DFT results

gas-phase dissociative ionization e⁻ + GaH2(OMe) → GaH(OMe) + H⁺ + 2 e⁻ by CCSD(T)//ωB97X-D3(BJ) (remark: not checked against measurements) => 0 K thermochemical limit for the reaction 17.00 eV
dissociative electron attachment to gas-phase AlCl(SH) yielding Al(SH)⁻ + Cl by ωB97M-V//ωB97X-D3(BJ) (remark: not checked against measurements) => 0 K thermochemical limit for the reaction 3.01 eV
electron-induced heterolysis NiCl(NH2) → NiCl⁺ + NH2⁻ in the gas phase by r2SCAN-D4//ωB97X-D3(BJ) (remark: not checked against measurements) => 0 K thermochemical limit for the reaction 11.72 eV
Cl-atom loss on electron ionization of gaseous SbFCl2 (products: SbFCl⁺ + Cl + 2 e⁻) by PBE0-D3(BJ)//ωB97X-D3(BJ) (remark: not checked against measurements) => 0 K thermochemical limit for the reaction 11.97 eV
gas-phase ion-pair formation e⁻ + Ru(OMe) → Ru⁺ + OCH3⁻ + e⁻ by r2SCAN-D4//ωB97X-D3(BJ) (remark: not checked against measurements; an atom's spin-orbit lowering may be too small) => 0 K thermochemical limit for the reaction 8.93 eV
electron-induced heterolysis Ta(SiH3)Cl4 → TaCl4⁺ + SiH3⁻ in the gas phase by PBE0-D3(BJ)//ωB97X-D3(BJ) (remark: not checked against measurements) => 0 K thermochemical limit for the reaction 7.71 eV
gas-phase ion-pair formation e⁻ + Rh(acac)(C2H4) → Rh(C2H4)⁺ + acac⁻ + e⁻, acac: acetylacetonato by B2GP-PLYP-D3(BJ)//ωB97X-D3(BJ) (remark: not checked against measurements) => 0 K thermochemical limit for the reaction 7.93 eV
gas-phase dissociative electron attachment e⁻ + SiMe2(NH2)2 → SiMe2(NH2) + NH2⁻ by PBE0-D3(BJ)//ωB97X-D3(BJ) (remark: not checked against measurements) => 0 K thermochemical limit for the reaction 3.93 eV
the gas-phase dissociative electron attachment e⁻ + Ga(SiH3)3 → Ga(SiH3)2 + SiH3⁻ by ωB97M-V//ωB97X-D3(BJ) (remark: not checked against measurements) => 0 K thermochemical limit for the reaction 1.39 eV
the gas-phase dissociative electron attachment e⁻ + AsH2(SH) → AsH2⁻ + SH by ωB97M-V//ωB97X-D3(BJ) (remark: not checked against measurements) => 0 K thermochemical limit for the reaction 1.35 eV
the gas-phase dissociative electron attachment e⁻ + Co(C2Me2)(CO)(NO) → Co(C2Me2)(NO)⁻ + CO, C2Me2: 2-butyne by PBE0-D3(BJ)//ωB97X-D3(BJ) (remark: not checked against measurements) => 0 K thermochemical limit for the reaction 0.41 eV
the gas-phase dissociative ionization e⁻ + TaClBr3 → TaClBr2⁺ + Br + 2 e⁻ by PBE0-D3(BJ)//ωB97X-D3(BJ) (remark: not checked against measurements) => 0 K thermochemical limit for the reaction 11.15 eV
Br-atom loss on electron ionization of gaseous HfClBr3 (products: HfClBr2⁺ + Br + 2 e⁻) by PBE0-D3(BJ)//ωB97X-D3(BJ) (remark: not checked against measurements) => 0 K thermochemical limit for the reaction 12.12 eV
gas-phase dissociative electron attachment e⁻ + n-C5H12 → CH3CH2CHCH2CH3 + H⁻, parent molecule: pentane by PBE0-D3(BJ)//ωB97X-D3(BJ) (remark: not checked against measurements) => 0 K thermochemical limit for the reaction 3.40 eV
the gas-phase dissociative electron attachment e⁻ + SiF2Cl → SiF2⁻ + Cl by ωB97M-V//ωB97X-D3(BJ) (remark: not checked against measurements) => 0 K thermochemical limit for the reaction 2.27 eV
gas-phase dissociative ionization e⁻ + GeMe3(vinyl) → GeMe3⁺ + C2H3 + 2 e⁻ by r2SCAN-D4//ωB97X-D3(BJ) (remark: not checked against measurements) => 0 K thermochemical limit for the reaction 9.86 eV
H-atom loss on electron ionization of gaseous CH2FCHF2 (products: CHF2CHF⁺ + H + 2 e⁻), parent molecule: 1,1,2-trifluoroethane by B2GP-PLYP-D3(BJ)//ωB97X-D3(BJ) (remark: this method's mean absolute error is over its lab check's limit) => 0 K thermochemical limit for the reaction 13.48 eV
gas-phase dissociative electron attachment e⁻ + AlH(iBu) → AlH + iBu⁻ by CCSD(T)//ωB97X-D3(BJ) (remark: not checked against measurements) => 0 K thermochemical limit for the reaction 1.66 eV
gas-phase dissociative ionization e⁻ + SiCl2(OEt) → SiCl2⁺ + OEt + 2 e⁻ by r2SCAN-D4//ωB97X-D3(BJ) (remark: not checked against measurements; a structure keeps a stray imaginary mode) => 0 K thermochemical limit for the reaction 12.43 eV
the gas-phase dissociative ionization e⁻ + S(O)H → SH + O⁺ + 2 e⁻ by CCSD(T)//ωB97X-D3(BJ) (remark: not checked against measurements) => 0 K thermochemical limit for the reaction 17.61 eV
gas-phase dipolar dissociation e⁻ + MoBr2(CO) → MoBr2⁻ + CO⁺ + e⁻ by B2GP-PLYP-D3(BJ)//ωB97X-D3(BJ) (remark: not checked against measurements) => 0 K thermochemical limit for the reaction 12.59 eV
gas-phase EI fragmentation CH3CF=CH2 + e⁻ → [CH2CFCH2]⁺ + H + 2e⁻, parent molecule: 2-fluoropropene by ωB97M-V//ωB97X-D3(BJ) => 0 K thermochemical limit for the reaction 12.25 eV
the gas-phase dissociative electron attachment e⁻ + SnCl2(SMe2) → SnCl2⁻ + Me2S by ωB97M-V//ωB97X-D3(BJ) (remark: not checked against measurements) => 0 K thermochemical limit for the reaction -0.75 eV
the gas-phase dissociative electron attachment e⁻ + YH3 → YH2⁻ + H by B2GP-PLYP-D3(BJ)//ωB97X-D3(BJ) (remark: not checked against measurements) => 0 K thermochemical limit for the reaction 2.14 eV